DFT results

[r²SCAN] ScTiCr₂B₆ (Amm2), spin-paired calculation: ΔEf = -0.69 eV atom⁻¹
[r2SCAN+rVV10] Li₂MnCl₄ (Cmmm): ΔEf = -1.93 eV atom⁻¹
[r²SCAN] BaSr₆Pd (I4/m): ΔEf = -0.13 eV atom⁻¹
[GGA-PBE] K2NaInP2 (Ibam): ΔEf = -0.45 eV atom⁻¹
[optB86b-vdW] TlBSe₂S (Cc): ΔEf = -0.32 eV atom⁻¹
[r²SCAN] Nb₃W₃Re₂C₂ (P4mm), spin-paired calculation: ΔEf = -0.31 eV atom⁻¹
[GGA-PBE] magnesium chloride hydroxide (P6₃mc), spin-paired calculation: ΔEf = -1.81 eV atom⁻¹ [experiment: Mg(OH)Cl (phase not stated): formation enthalpy = -191.3 kcal/mol (298 K)]
[r²SCAN] GdZnAl (P6₃/mmc): ΔEf = -0.48 eV atom⁻¹
[r²SCAN] YFeCoGe2 (I-4m2): ΔEf = -0.48 eV atom⁻¹
[r²SCAN] PaGe₂Si (P4/mmm): ΔEf = -0.37 eV atom⁻¹
[r²SCAN] LuNi2Bi (Fm-3m): ΔEf = -0.24 eV atom⁻¹
[GGA-PBE] CsCr₂NS₂ (Pmm2): ΔEf = -0.74 eV atom⁻¹
[r²SCAN] Sn₄Sb₃ (R3̄m): ΔEf = 0.01 eV atom⁻¹
[r²SCAN] Li3GaB2O6 (I-42d): ΔEf = -2.39 eV atom⁻¹
[r2SCAN+rVV10] Y2FeBr2 (P21/m): ΔEf = -1.10 eV atom⁻¹
[r2SCAN+rVV10] PbC₆ClF (P1): ΔEf = -0.63 eV atom⁻¹